Calculations on the recoil ejection of Br from the surface of Si(111):H (1 H per top Si) after H → Br exchange at 5.2 sites/nm² (outermost Br atom with 1 Br-Si bond to the surface, recoil along the outward surface normal, 1.15 nm² cell, 0 K) with r²SCAN molecular dynamics (remark: this method missed its lab check on differences between elements' cohesive energies; from the kinematics of one elastic head-on hit from behind, so not a sputtering threshold) yield a minimum He ion energy needed to transfer the threshold recoil energy of 25.6 eV, a minimum Ne ion energy needed to transfer the threshold recoil energy of 7.22 eV, a minimum Ar ion energy needed to transfer the threshold recoil energy of 5.23 eV, a minimum Kr ion energy needed to transfer the threshold recoil energy of 4.65 eV, a minimum Xe ion energy needed to transfer the threshold recoil energy of 4.94 eV and a threshold incident electron energy Eth for knock-on ejection of 148 keV.
Calculations on the recoil ejection of O from the surface of initially bare TiN(100), then modified (N replaced by 2 O: 8.4 per nm²) (primary knock-on atom O in the topmost position, 2 O–Ti bonds to the slab, directed along the normal toward vacuum, 0.71 nm² cell, 0 K) with r²SCAN molecular dynamics (remark: not checked against measurements; from the kinematics of one elastic head-on hit from behind, so not a sputtering threshold) yield a minimum He ion energy needed to transfer the threshold recoil energy of 16.6 eV, a minimum Ne ion energy needed to transfer the threshold recoil energy of 10.8 eV, a minimum Ar ion energy needed to transfer the threshold recoil energy of 13.0 eV, a minimum Kr ion energy needed to transfer the threshold recoil energy of 19.8 eV, a minimum Xe ion energy needed to transfer the threshold recoil energy of 27.5 eV and a threshold incident electron energy Eth for knock-on ejection of 72.5 keV.
Calculations on the recoil ejection of W from the surface of clean W(100) (kick along the outward normal to the W atom, which has 9 W-W bonds to the surface and is outermost, 0.80 nm² cell at 0 K) with r²SCAN molecular dynamics (remark: this method missed its lab check on differences between elements' cohesive energies; r2SCAN probably overstates the slab's magnetism; the free atom's calculated spin isn't the real one's; from the kinematics of one elastic head-on hit from behind, so not a sputtering threshold) yield a minimum He ion energy needed to transfer the threshold recoil energy of 102 eV, a minimum Ne ion energy needed to transfer the threshold recoil energy of 24.0 eV, a minimum Ar ion energy needed to transfer the threshold recoil energy of 14.6 eV, a minimum Kr ion energy needed to transfer the threshold recoil energy of 9.94 eV, a minimum Xe ion energy needed to transfer the threshold recoil energy of 8.79 eV and a threshold incident electron energy Eth for knock-on ejection of 486 keV.
With r²SCAN molecular dynamics, we obtain for the recoil ejection of O from the surface of α-cristobalite SiO2(101) with 4.9 Si-CH3 per nm² (O bonded to 2 Si atoms of the slab and 2.45 Å lower than the highest atom, initial velocity along the outward normal, 1.63 nm² supercell, T = 0 K) (remark: not checked against measurements; from the kinematics of one elastic head-on hit from behind, so not a sputtering threshold) a minimum He ion energy needed to transfer the threshold recoil energy of 18.1 eV, a minimum Ne ion energy needed to transfer the threshold recoil energy of 11.8 eV, a minimum Ar ion energy needed to transfer the threshold recoil energy of 14.2 eV, a minimum Kr ion energy needed to transfer the threshold recoil energy of 21.6 eV, a minimum Xe ion energy needed to transfer the threshold recoil energy of 30.0 eV and a threshold incident electron energy Eth for knock-on ejection of 78.6 keV.
With r²SCAN molecular dynamics, we obtain for the recoil ejection of O from the surface of bare NiO(100) (kick along the outward normal to the O atom, which has 5 O-Ni bonds to the surface and is outermost, 1.38 nm² cell at 0 K) (remark: not checked against measurements; from the kinematics of one elastic head-on hit from behind, so not a sputtering threshold) a minimum He ion energy needed to transfer the threshold recoil energy of 11.3 eV, a minimum Ne ion energy needed to transfer the threshold recoil energy of 7.36 eV, a minimum Ar ion energy needed to transfer the threshold recoil energy of 8.90 eV, a minimum Kr ion energy needed to transfer the threshold recoil energy of 13.5 eV, a minimum Xe ion energy needed to transfer the threshold recoil energy of 18.8 eV and a threshold incident electron energy Eth for knock-on ejection of 50.5 keV.
Calculations on the recoil ejection of N from the surface of clean GaN(101̄0) (kick 25° from the outward normal at a random open azimuth to the N atom, which has 3 N-Ga bonds to the surface and is outermost, 0.99 nm² cell at 0 K) with r²SCAN molecular dynamics (remark: not checked against measurements; from the kinematics of one elastic head-on hit from behind, so not a sputtering threshold) yield a minimum He ion energy needed to transfer the threshold recoil energy of 12.2 eV, a minimum Ne ion energy needed to transfer the threshold recoil energy of 8.69 eV, a minimum Ar ion energy needed to transfer the threshold recoil energy of 10.9 eV, a minimum Kr ion energy needed to transfer the threshold recoil energy of 17.1 eV, a minimum Xe ion energy needed to transfer the threshold recoil energy of 24.1 eV and a threshold incident electron energy Eth for knock-on ejection of 51.1 keV.
With r²SCAN molecular dynamics, we obtain for the recoil ejection of O from the surface of fluorinated (1̄11) surface of monoclinic HfO₂ with 18.3 fluorine atoms per square nanometer (kick 25° from the outward normal at a random open azimuth to the O atom, which has 3 O-Hf bonds to the surface and lies 1.84 Å below the highest atom, 1.31 nm² cell at 0 K) (remark: not checked against measurements; from the kinematics of one elastic head-on hit from behind, so not a sputtering threshold) a minimum He ion energy needed to transfer the threshold recoil energy of 17.6 eV, a minimum Ne ion energy needed to transfer the threshold recoil energy of 11.5 eV, a minimum Ar ion energy needed to transfer the threshold recoil energy of 13.8 eV, a minimum Kr ion energy needed to transfer the threshold recoil energy of 21.0 eV, a minimum Xe ion energy needed to transfer the threshold recoil energy of 29.2 eV and a threshold incident electron energy Eth for knock-on ejection of 76.6 keV.
With r²SCAN molecular dynamics, we obtain for the recoil ejection of H from the surface of β-Si3N4(10-10) with 4.5 NH2 and 4.5 NH per nm² (kick along the outward normal to the H atom, which has 1 H-N bond to the surface and is outermost, 1.32 nm² cell at 0 K) (remark: not checked against measurements; from the kinematics of one elastic head-on hit from behind, so not a sputtering threshold) a minimum He ion energy needed to transfer the threshold recoil energy of 8.37 eV, a minimum Ne ion energy needed to transfer the threshold recoil energy of 29.7 eV, a minimum Ar ion energy needed to transfer the threshold recoil energy of 56.0 eV, a minimum Kr ion energy needed to transfer the threshold recoil energy of 115 eV, a minimum Xe ion energy needed to transfer the threshold recoil energy of 178 eV and a threshold incident electron energy Eth for knock-on ejection of 2.47 keV.
With r²SCAN molecular dynamics, we obtain for the recoil ejection of Br from the surface of Br-modified Cu(111) (4.6 Br nm⁻² added to the bare surface) (Br bonded to 3 Cu atoms of the slab and 0.01 Å lower than the highest atom, initial velocity along the outward normal, 0.66 nm² supercell, T = 0 K) (remark: this method missed its lab check on differences between elements' cohesive energies; from the kinematics of one elastic head-on hit from behind, so not a sputtering threshold) a minimum He ion energy needed to transfer the threshold recoil energy of 19.0 eV, a minimum Ne ion energy needed to transfer the threshold recoil energy of 5.36 eV, a minimum Ar ion energy needed to transfer the threshold recoil energy of 3.88 eV, a minimum Kr ion energy needed to transfer the threshold recoil energy of 3.45 eV, a minimum Xe ion energy needed to transfer the threshold recoil energy of 3.67 eV and a threshold incident electron energy Eth for knock-on ejection of 113 keV.